Computed values

trigonal CaAl2Ge2 (space group P-3m1, #164) | HSE06 with spin-orbit coupling | separation of the Weyl points nearest the Fermi level by HSE06: 0.00 Å⁻¹ | log10 of the conduction electrons per cm³ at 300 K by HSE06: 19.7
HgSnAs2 (space group I-42d) | HSE06 with spin-orbit coupling | separation of the Weyl points nearest the Fermi level by HSE06: 0.00 Å⁻¹ | log10 of the conduction electrons per cm³ at 300 K by HSE06: 18.1